Task: estimate the DFT-r2SCAN result for Y₂Be₂SiO₇ in P-42₁m.
Answer: shear modulus 97 GPa and Young's modulus of elasticity 245 GPa

Q: What does DFT-r2SCAN give for Al₂Ge₂O₇ in P-1?
A: The shear modulus is 125 GPa and the Young's modulus of elasticity is 316 GPa.